Calculated properties

Calculations on a surface W atom (bonded to 10 W, and to 3 C of the adsorbate; level with the adsorbate-free surface's top heavy atom) beside reacted thiophene (split into C4H4 (on W) and S (on W)) on pristine W(110) (coverage 0.88 per nm²) with r2SCAN on r2SCAN+rVV10 geometries (remark: other products may be lower) yield a ground-state QTAIM charge of W of 0.34 e and a Q_Bader of W (final state, incl. core-hole charge) of -0.25 e.